Within r2SCAN meta-GGA, B1 Be2 F2 K1 O3 (space group R32) (-1.5% biaxial strain in the (10-10) plane) is found to have a lattice constant c of 18.25 angstrom, a volumetric mass density of 2.500 g/cc, an avg. NN distance r_NN of 1.582 angstrom, a minimum first-shell coordination distance d_min of F of 1.518 angstrom, a maximum first-shell bond length around fluorine of 1.518 angstrom and an out-of-plane strain normal to (10-10) of 0.577 %. In the lab, unstrained B1 Be2 F2 K1 O3 (R32) shows a = 4.427, c = 18.744 Å and a density of 2.41 g/cm³ (single crystal).

Cu1 Mo1 Ti1 (space group P4/nmm) (-1.5% biaxial strain in the (100) plane) was studied in r2SCAN meta-GGA, where its lattice constant c equals 8.696 angstrom, its volumetric mass density equals 8.075 g/cc, its avg. NN distance r_NN equals 2.611 angstrom, its minimum first-shell coordination distance d_min of Ti equals 2.613 angstrom, its maximum first-shell bond length around titanium equals 2.724 angstrom and its out-of-plane strain normal to (100) equals 1.234 %.